First-principles data

Within r2SCAN, FeLa3Sb6 (C2) is found to have a net magnetic moment μ of 0.0 μB/atom. Co2Y3Si7 (Amm2) was studied in r2SCAN, where its net magnetic moment μ equals 0.0 μB/atom. Ga4Ti3 (I4/mmm) was studied in PBEsol, where its net magnetic moment μ equals 0.0 μB/atom. Within r2SCAN+rVV10, Al3AsO6 (P21/m) is found to have a net magnetic moment μ of 0.0 μB/atom. Within HSE06, WLuTlO6 (Pc) is found to have a net magnetic moment μ of 0.0 μB/atom. Within r2SCAN, AgMgSb (P-62m) is found to have a net magnetic moment μ of 0.0 μB/atom. Within r2SCAN+rVV10, InBa2S3Br (Amm2) is found to have a net magnetic moment μ of 0.0 μB/atom. Co4LuAs2 (P42/mnm) was studied in r2SCAN, where its net magnetic moment μ equals 0.8 μB/atom. Within r2SCAN, Ta2FeS6 (P-3) is found to have a net magnetic moment μ of 0.0 μB/atom. Within r2SCAN, PaLu2S4 (P2/m) (remark: the magnetic order is undecided) is found to have a net magnetic moment μ of 0.2 μB/atom. Within r2SCAN, SrAcVTcO6 (P-1) is found to have a net magnetic moment μ of 0.1 μB/atom. Within PBE, Au2Ca (Imma) is found to have a net magnetic moment μ of 0.0 μB/atom. BiAuPd6 (Fm-3m) was studied in r2SCAN, where its net magnetic moment μ equals 0.0 μB/atom. Within r2SCAN+rVV10, CrSiN2 (I-42d) is found to have a net magnetic moment μ of 0.0 μB/atom. Within r2SCAN, CoNpB4 (P4/mmm) is found to have a net magnetic moment μ of 0.6 μB/atom. cubic SrCsCl3 (Pm-3m) was studied in r2SCAN, where its net magnetic moment μ equals 0.0 μB/atom. Within r2SCAN, SnAuY (P63mc) is found to have a net magnetic moment μ of 0.0 μB/atom. NaAsF6 (Fm-3m) was studied in r2SCAN, where its net magnetic moment μ equals 0.0 μB/atom. AlZn2 (P-3m1) was studied in r2SCAN, where its net magnetic moment μ equals 0.0 μB/atom. Within HSEsol, ScCuSe2 (P3m1) is found to have a net magnetic moment μ of 0.0 μB/atom. NaInSn2Sb4 (I-42m) was studied in r2SCAN, where its net magnetic moment μ equals 0.0 μB/atom. Within r2SCAN+U, Fe7Na2F18 (P1) is found to have a net magnetic moment μ of 0.2 μB/atom. Within r2SCAN+rVV10, Hf9Ge5Te7 (P3m1) is found to have a net magnetic moment μ of 0.0 μB/atom. Within PBE, siderite (FeCO3) (R-3c) is found to have a net magnetic moment μ of 0.0 μB/atom. CrMnAsO6 (P42nm) was studied in PBE+U, where its net magnetic moment μ equals 0.0 μB/atom. Within r2SCAN, Zr2Ge (I4/mcm) is found to have a net magnetic moment μ of 0.0 μB/atom. Within r2SCAN, Co2NiGe (Cmcm) is found to have a net magnetic moment μ of 0.0 μB/atom. Within r2SCAN, L12 In3Th is found to have a net magnetic moment μ of 0.0 μB/atom. Pd2RhCoFe4 (I4/mmm) was studied in r2SCAN, where its net magnetic moment μ equals 2.0 μB/atom. Os2Y3Si3 (Cmcm) was studied in r2SCAN, where its net magnetic moment μ equals 0.0 μB/atom. rutile-type BeF2 (P42/mnm) was studied in r2SCAN, where its net magnetic moment μ equals 0.0 μB/atom. Within PBE, CsK4FeO4 (I-4) is found to have a net magnetic moment μ of 0.0 μB/atom.